Computed values

With VASP (RPBE), we obtain for Pt3Au/Rh/Pd(111) at −2% strain a d-band center ε<sub>d</sub> of -2.25 eV, an energy change of the most favourable swap with the second atomic layer of 0.21 eV, an OH adsorption energy minus the scaling prediction of 0.20 eV, an overpotential for O₂ reduction of 0.512 V and a η(HER) of 0.07 V.

With VASP (RPBE), we obtain for Pd<sub>3</sub>Au/Pd(111) (ε = +1.5%, T = 120 °C) a d-band center ε<sub>d</sub> of -1.46 eV, an energy change of the most favourable swap with the second atomic layer of 0.34 eV, a M-CO stretch of top-site CO of 435 cm-1 and a ν(C–O) of atop CO of 2065 cm-1.

Calculations on the bimetallic Au-on-Ag(111) system at an imposed strain ε = −1% with RPBE yield a d-band center ε<sub>d</sub> of -3.49 eV, an energy change of the most favourable swap with the second atomic layer of -0.06 eV and an OH adsorption energy minus the scaling prediction of 0.08 eV.

With VASP (RPBE), we obtain for Pt<sub>3</sub>Cu/Ir(111) (ε = −0.3%, T = 180 °C) a d-band center ε<sub>d</sub> of -2.30 eV, an energy change of the most favourable swap with the second atomic layer of 0.22 eV, a ν(C–O) of atop CO of 2073 cm-1 and a surface coverage of adsorbed CO of 0.25 ML.

Calculations on Pt/Pd(111) with an interlayer of Ir and −1.5% strain on the slab with VASP (RPBE) yield a d-band center ε<sub>d</sub> of -2.35 eV, an energy change of the most favourable swap with the second atomic layer of 0.22 eV, an OH adsorption energy minus the scaling prediction of 0.07 eV, an overpotential for O₂ reduction of 0.613 V and a η(HER) of 0.16 V.

Calculations on platinum on the (0001) face of osmium at 150 °C with our DFT code (PBE) yield a d-band center ε<sub>d</sub> of -2.79 eV, an energy change of the most favourable swap with the second atomic layer of 0.94 eV, an energy change upon adsorption of CO of -1.43 eV, a M-CO stretch of top-site CO of 477 cm-1 and a ν(C–O) of atop CO of 2071 cm-1.

Calculations on the Pt<sub>3</sub>Sn/Ir/Pt(111) system at a strain of +1.8% and a temperature of 160 °C with our DFT code (PBE) yield a d-band center ε<sub>d</sub> of -2.62 eV, an energy change of the most favourable swap with the second atomic layer of 0.54 eV, an energy change upon adsorption of CO of -1.42 eV and a M-CO stretch of top-site CO of 483 cm-1.

With our DFT code (PBE), we obtain for the bimetallic Rh-on-Ir(111) system at an imposed strain ε = +2% a d-band center ε<sub>d</sub> of -1.94 eV, an energy change of the most favourable swap with the second atomic layer of 0.02 eV, an OH adsorption energy minus the scaling prediction of -0.13 eV and an overpotential for O₂ reduction of 1.45 V.

Calculations on Pd<sub>3</sub>Pt/Rh(111) (ε = −1.3%, T = 50 °C) with VASP (RPBE) yield a d-band center ε<sub>d</sub> of -2.06 eV, an energy change of the most favourable swap with the second atomic layer of 0.37 eV, a M-CO stretch of top-site CO of 484 cm-1, a temperature of desorption of 350 K and a surface coverage of adsorbed CO of 0.25 ML.